r²SCAN+rVV10 run on clean MgO(100) slab, top Mg atom (originally bonded to 5 O) carrying 2 Cl and 1 DME (the surface has 2 H on its O atoms; DME = 1,2-dimethoxyethane), surface area of 1.41 nm² per cell (remark: a state may be metastable) finished: Bader charge on Mg = 1.75 e, Q_Bader(ligands, total) = -1.77 e, Mg atom outward displacement = 1.17 Å, shortest magnesium–surface bond length = 1.99 Å, number of surface atoms still bonded to the Mg atom = 2